First-principles data

[RPBE against the same mixture] K3Na2Lu7O13 in Pmn21, compare: mixture: energy in RPBE above the mixture of its competing phases = 27 meV per atom
[RPBE against the same mixture relaxed again] Li₄Fe₂Zr₂O₉ in Cmmm, #65, compare: mixture: energy in RPBE above the mixture of its competing phases = 5 meV per atom
[RPBE against the same mixture] Heusler Fe₂TiGa, compare: mixture: energy in RPBE above the mixture of its competing phases = -7 meV per atom
[RPBE against the same mixture] SrAlO(BO3) in P212121, compare: mixture: energy in RPBE above the mixture of its competing phases = 6 meV per atom
[RPBE against the same mixture] SmBi₃ in Pm3̄m, #221, compare: mixture: energy in RPBE above the mixture of its competing phases = 81 meV per atom
[RPBE against the same mixture] NaPbF₃ in R3c, #161, compare: mixture: energy in RPBE above the mixture of its competing phases = -19 meV per atom
[RPBE against the same mixture] Fe₃As₂P₄ in Pnnm, #58, compare: mixture: energy in RPBE above the mixture of its competing phases = 57 meV per atom
[RPBE against the same mixture] Ti₆Nb₇Mo₃Cu₂ in P4mm, #99, compare: mixture: energy in RPBE above the mixture of its competing phases = 41 meV per atom
[RPBE against the same mixture] WMoO6 in Pmc21, compare: mixture: energy in RPBE above the mixture of its competing phases = 42 meV per atom
[RPBE against the same mixture] FrLiMgI4 in I222, compare: mixture: energy in RPBE above the mixture of its competing phases = -36 meV per atom
[RPBE against the same mixture] Cs₂SrF₄ in I4/mmm, #139, compare: mixture: energy in RPBE above the mixture of its competing phases = -14 meV per atom
[RPBE against the same mixture] lithium aluminum sulfate (LiAl(SO₄)₂) in P4̄, #81, compare: mixture: energy in RPBE above the mixture of its competing phases = -12 meV per atom
[RPBE against the same mixture] Cd(OH)Cl·4H₂O in P1, #1, compare: mixture: energy in RPBE above the mixture of its competing phases = 10 meV per atom
[RPBE against the same mixture] Ti₂GaC MAX phase in P6₃/mmc, #194, compare: mixture: energy in RPBE above the mixture of its competing phases = -43 meV per atom
[RPBE against the same mixture] RbLuHfO₄ in Pmc2₁, #26, compare: mixture: energy in RPBE above the mixture of its competing phases = 49 meV per atom
[RPBE against the same mixture] Fe₂TiSi in Fm3̄m, #225, compare: mixture: energy in RPBE above the mixture of its competing phases = -112 meV per atom
[RPBE against the same mixture] K2TiSiO5 in C2/m, compare: mixture: energy in RPBE above the mixture of its competing phases = -52 meV per atom
[RPBE against the same mixture] Ba₃Y₂UO₉ in P6₃/mmc, #194, compare: mixture: energy in RPBE above the mixture of its competing phases = 70 meV per atom
[RPBE against the same mixture] Ba₂NiTaO₆ in R3̄m, #166, compare: mixture: energy in RPBE above the mixture of its competing phases = 17 meV per atom
[RPBE against the same mixture] Cs2ThBr6 in Fm-3m, compare: mixture: energy in RPBE above the mixture of its competing phases = -169 meV per atom
[RPBE against the same mixture] ordered Rb₀.₇₅K₁.₂₅Be₂O₃ in Pm, #6, compare: mixture: energy in RPBE above the mixture of its competing phases = -10 meV per atom
[RPBE against the same mixture] NaTiO(BO₃) in P6̄c2, #188, compare: mixture: energy in RPBE above the mixture of its competing phases = 28 meV per atom
[RPBE against the same mixture] sudburyite (palladium antimonide), compare: mixture: energy in RPBE above the mixture of its competing phases = -32 meV per atom
[RPBE against the same mixture] dihafnium sulfide (Hf₂S) in P6₃/mmc, #194, compare: mixture: energy in RPBE above the mixture of its competing phases = -40 meV per atom
[RPBE against the same mixture] rhombohedral lead zirconium oxide in R3c, #161, compare: mixture: energy in RPBE above the mixture of its competing phases = 27 meV per atom
[RPBE against the same mixture] Ru8B7P in Amm2, compare: mixture: energy in RPBE above the mixture of its competing phases = 28 meV per atom
[RPBE against the same mixture] Fr₂GeRnF₆ in I4/mmm, #139, compare: mixture: energy in RPBE above the mixture of its competing phases = 28 meV per atom
[RPBE against the same mixture] CsRbO in F4̄3m, #216, compare: mixture: energy in RPBE above the mixture of its competing phases = 73 meV per atom
[RPBE against the same mixture] PdSn₄ in Ccce, #68, compare: mixture: energy in RPBE above the mixture of its competing phases = 15 meV per atom